{"formula": "freestanding HfO2 membrane with (101) faces and 8 cation layers, derived from the polar oIII polymorph (Pca2_1)", "case": "polar c axis, -3% in-plane biaxial strain, 1 OH⁻ on the P+ face and 1 H⁺ on the P− face per 34 Å²", "xc": "one-shot HSE06 on r²SCAN+rVV10 orbitals and geometries", "remark": "not checked against measurements; sensitive to the arrangement of H; the k-mesh can miss a band edge", "IP of the P+ surface [eV]": 6.88, "ionisation energy I of the surface with negative bound charge [eV]": 6.80, "EA of the positively polarized surface [eV]": 1.42, "electron affinity of the negative polar surface [eV]": 1.33, "calculated VBM–CBM gap (counting any surface states) [eV]": 5.47}
{"formula": "freestanding ZrO2 membrane with (110) faces and 8 cation layers, derived from the polar oIII polymorph (Pca2_1)", "case": "c as the polar axis, uptake of 1 H2O per surface in a 37 Å² cell", "xc": "r²SCAN+rVV10", "remark": "not checked against measurements; sensitive to the arrangement of H; the k-mesh can miss a band edge", "ionisation energy I (mean of top and bottom faces) [eV]": 6.30, "mean electron affinity of the two faces [eV]": 1.94, "calculated VBM–CBM gap (counting any surface states) [eV]": 4.36}
{"formula": "a free-standing (010) film of 6 cation layers cut from polar orthorhombic (Pca21) Hf0.5Zr0.5O2", "case": "polar axis c, Hf and Zr in alternate planes, with 2 NH3 taken up on each face per 27 Å² cell", "xc": "HSE06 on r²SCAN+rVV10 geometries", "remark": "this method missed its lab check; sensitive to the arrangement of H; the k-mesh can miss a band edge", "mean bulk-based ionization potential (IP) of the top and bottom surfaces [eV]": 5.19}